{"compound": "SiO₂(101) (α-cristobalite, 4.9 single silanols/nm²)", "system": "band of the Hf-O stretch of O bonded to Hf and Si (mixed with the symmetric Si-Cl stretch of Cl bonded to Si; skeletal bend at Si bonded to three Cl and O; one mode per cell) at the reacting site after the step Hf-O-H* + SiCl4 → Hf-O-SiCl3* + HCl (earlier: HfCl4 binds at O-H and loses Cl as HCl, then H2O replaces the grafted group's Cl with OH, releasing HCl (three times)), simulation cell of 1.6 nm²", "method": "rev-vdW-DF2", "remark": "the product may have lower forms", "mean length of the stretching bonds [Å]": 1.973}